Calculations on the (010) surface of Ga2Ti2O7 [P21/c] (4.9 Å film) with GAM (remark: doubtful: it includes the strain energy of another functional's geometry) yield a γ_surf of 0.51 J/m^2.
Calculations on a (0001)-oriented AgAu3Pd3 surface [P63/m] (11.7 Å film) with BEEF-vdW (remark: doubtful: it includes the strain energy of another functional's geometry) yield a γ_surf of 0.94 J/m^2.
Calculations on a (100)-oriented AlCaPt2Sc surface [I-4m2] (6.2 Å film) with PET-MAD-S 1.6 (machine-learned potential) yield a γ_surf of 1.29 J/m^2.
Calculations on a (110)-oriented N3O2Zr8 surface [C2/m] (11.0 Å film) with r²SCAN yield a γ_surf of 1.90 J/m^2.
Calculations on a (001)-oriented CoTi surface [Cmcm] (6.0 Å film) with PET-OMat-S (machine-learned potential) yield a γ_surf of 2.08 J/m^2.
With r²SCAN, we obtain for a (11-20)-oriented CSScY surface [P63mc] (7.1 Å film) a γ_surf of 1.52 J/m^2.
With PET-OMAD-S (machine-learned potential), we obtain for a (001)-oriented Ru2Si surface [C2/m] (5.4 Å film) a γ_surf of 2.57 J/m^2.
With MACE-MPA-0 (machine-learned potential), we obtain for a (11-20)-oriented ordered Sn0.5Si1.5GeC surface [P3m1] (9.0 Å film) a γ_surf of 0.63 J/m^2.
Calculations on the (100) surface of HfIr2In [I4/mmm] (6.4 Å film) with MS-PBEl (remark: doubtful: it includes the strain energy of another functional's geometry) yield a γ_surf of 2.13 J/m^2.
Calculations on the (11-20) surface of Ca5Mg [P-6m2] (5.7 Å film) with PBEsol yield a γ_surf of 0.55 J/m^2.
With HSEsol+SOC, we obtain for a (100)-oriented IrLaOSb surface [P4/nmm] (12.6 Å film) (remark: doubtful: it includes the strain energy of another functional's geometry) a γ_surf of 1.14 J/m^2.
Calculations on a (110)-oriented MnTa surface [Pm-3m] (10.7 Å film) with PBEsol yield a γ_surf of 3.23 J/m^2.
Calculations on a (110)-oriented Ru5SnTi4 surface [P4/mmm] (4.3 Å film) with PET-OMat-S (machine-learned potential) yield a γ_surf of 1.99 J/m^2.
With PET-OMAD-S (machine-learned potential), we obtain for a (110)-oriented LiSe2Tl surface [I-42d] (6.3 Å film) a γ_surf of 0.36 J/m^2.
With r²SCAN, we obtain for a (0001)-oriented AsTe2 surface [P-3m1] (10.9 Å film) a γ_surf of 0.27 J/m^2.
Calculations on a (101)-oriented PtV8 surface [I4/mmm] (5.7 Å film) with GAM (remark: doubtful: it includes the strain energy of another functional's geometry) yield a γ_surf of 3.25 J/m^2.